Computed values

When Ca2Ga3Sn in Cm, monoclinic is calculated with DFT-r2SCAN, the modulus of rigidity is 27.4 GPa, the modulus of elasticity is 69.7 GPa, the Poisson's ratio (μ) is 0.27, the crystal density is 4.94 g/cm³, the bulk modulus (K) is 51.1 GPa and the universal anisotropy is 0.41.

We ran r2SCAN+U on Ba2NiNbO6 in Fm-3m and found that its modulus of rigidity is 69.3 GPa, its modulus of elasticity is 178 GPa, its Poisson's ratio (μ) is 0.29, its crystal density is 6.63 g/cm³, its bulk modulus (K) is 139 GPa and its universal anisotropy is 0.99.

When Ta2V3Ga in R-3m, rhombohedral is calculated with DFT-r2SCAN, the modulus of rigidity is 75.6 GPa, the modulus of elasticity is 201 GPa, the Poisson's ratio (μ) is 0.33, the crystal density is 10.8 g/cm³, the bulk modulus (K) is 197 GPa and the universal anisotropy is 0.44.

When CaPtIn5 in P4/mmm, tetragonal is calculated with DFT-r2SCAN, the modulus of rigidity is 27.0 GPa, the modulus of elasticity is 70.7 GPa, the Poisson's ratio (μ) is 0.31, the crystal density is 8.08 g/cm³, the bulk modulus (K) is 62.0 GPa and the universal anisotropy is 0.31.